Relaxed structures from a DFT study of a free-standing (100) film of 8 cation layers cut from tetragonal (P42/nmc) Hf0.5Zr0.5O2; indexed on a 3.6 × 3.6 × 5.2 Å cell, Hf and Zr in alternate planes, at -1.5% biaxial strain, bare

They can include metastable forms, forms that only their symmetry keeps from distorting, and reference structures, such as a clean host or a free molecule. Many lattices were held, and may come from another functional. Learned potentials proposed many of the starting structures, and made any amorphous part.

A film (8 Hf, 32 O and 8 Zr atoms), relaxed in r2SCAN+rVV10:
48
Lattice="5.1028 0 0 0 7.0527 0 0 0 27.4" pbc="T T F"
O 0.749 1.74 6.979
O 3.189 1.758 7.049
O 0.766 5.322 6.988
O 3.195 5.306 7.06
Zr 1.91 3.519 7.335
Hf 1.908 0.015 7.357
Hf 4.509 1.762 8.602
Zr 4.523 5.301 8.598
O 0.552 3.511 8.828
O 0.585 0.026 8.885
O 3.168 0.02 8.93
O 3.151 3.516 8.939
O 4.054 1.767 10.705
O 4.018 5.298 10.719
O 1.486 5.264 10.832
O 1.518 1.798 10.9
Zr 2.511 0.001 10.952
Hf 2.558 3.536 10.968
Zr 0.07 1.795 12.518
Hf 0.029 5.273 12.468
O 3.699 0.011 12.627
O 3.721 3.527 12.59
O 1.112 7.024 12.604
O 1.173 3.573 12.697
O 1.634 1.694 14.427
O 4.199 1.865 14.438
O 4.24 5.203 14.387
Hf 2.748 0.027 14.455
O 1.687 5.391 14.545
Zr 2.716 3.545 14.566
O 1.158 3.512 15.992
O 3.906 0.002 16.123
Hf 0.174 1.791 16.203
Zr 0.205 5.286 16.191
O 1.325 0.06 16.414
O 3.77 3.553 16.424
Zr 2.776 0.031 17.967
O 1.699 5.142 17.971
O 4.283 1.608 18.139
O 1.722 1.962 18.053
O 4.266 5.487 18.181
Hf 3.022 3.565 18.469
Hf 0.531 5.355 19.708
O 1.903 7.023 19.739
Zr 0.486 1.717 19.754
O 4.44 3.537 19.898
O 1.765 3.652 20.099
O 4.704 0.044 20.421

A film (8 Hf, 32 O and 8 Zr atoms), relaxed in r2SCAN+rVV10:
48
Lattice="5.1028 0 0 0 7.0527 0 0 0 27.5" pbc="T T F"
O 0.707 1.747 6.993
O 0.725 5.322 7.001
O 3.146 1.758 7.065
O 3.153 5.313 7.076
Zr 1.864 3.522 7.348
Hf 1.869 0.019 7.379
Hf 4.467 1.767 8.615
Zr 4.481 5.302 8.609
O 0.509 3.515 8.844
O 0.536 0.029 8.892
O 3.13 0.025 8.954
O 3.1 3.518 8.954
O 4.03 1.807 10.725
O 3.99 5.266 10.736
O 1.461 5.286 10.845
O 1.496 1.776 10.916
Hf 2.527 3.535 10.99
Zr 2.499 7.052 10.984
Zr 0.054 1.751 12.529
Hf 0.01 5.307 12.474
O 3.67 0.014 12.614
O 3.711 3.53 12.647
O 1.127 3.572 12.648
O 1.119 7.018 12.692
O 1.659 1.808 14.438
O 4.267 5.416 14.41
O 4.223 1.653 14.465
Zr 2.729 3.51 14.481
O 1.718 5.235 14.574
Hf 2.755 7.051 14.606
O 1.208 0.033 16.047
O 3.919 3.539 16.146
Hf 0.192 1.74 16.232
Zr 0.227 5.318 16.209
O 1.341 3.479 16.408
O 3.812 7.042 16.439
Hf 2.785 3.514 17.952
O 1.721 5.419 17.99
O 1.741 1.609 18.07
O 4.303 1.979 18.176
O 4.288 5.063 18.212
Zr 3.039 7.03 18.506
O 1.937 3.564 19.749
Hf 0.555 5.215 19.735
Zr 0.515 1.849 19.784
O 4.473 0.002 19.91
O 1.783 6.938 20.123
O 4.757 3.502 20.507

A film (8 Hf, 32 O and 8 Zr atoms), relaxed in r2SCAN+rVV10:
48
Lattice="5.1028 0 0 0 7.0527 0 0 0 28.2" pbc="T T F"
O 3.318 1.628 7.007
O 1.253 5.188 7.433
O 3.658 5.261 7.654
Zr 2.5 3.333 7.774
Hf 2.479 7.014 7.83
O 1.083 1.71 7.876
Zr 5.082 5.197 9.06
O 3.87 3.191 9.285
O 3.844 0.168 9.412
O 1.293 6.778 9.528
O 1.357 3.649 9.615
Hf 0.242 1.69 9.661
O 1.738 1.64 11.048
O 4.226 5.084 11.058
Hf 2.767 3.49 11.303
Zr 2.839 6.999 11.335
O 4.197 1.892 11.495
O 1.781 5.316 11.691
O 1.394 3.267 12.965
Hf 0.227 5.252 12.979
O 4.093 6.869 12.958
O 1.477 0.195 13.326
O 3.916 3.711 13.294
Zr 0.022 1.697 13.357
Zr 2.522 3.604 14.843
O 3.731 1.591 14.905
O 1.07 5.109 14.869
Hf 2.318 0.048 15.218
O 1.151 2.034 15.233
O 3.554 5.484 15.243
O 0.765 7.038 16.506
O 3.451 3.409 16.705
Hf 4.88 1.811 16.894
Zr 4.808 5.357 16.866
O 3.422 0.218 17.14
O 0.807 3.662 17.148
Hf 2.302 3.612 18.535
O 1.186 1.653 18.583
O 1.25 5.578 18.669
O 3.803 5.134 18.786
O 3.776 2.111 18.915
Zr 2.565 0.107 19.138
O 1.46 3.592 20.32
Zr 0.044 1.969 20.425
Hf 0.066 5.34 20.369
O 3.99 0.041 20.544
O 1.292 0.114 20.765
O 4.329 3.673 21.193
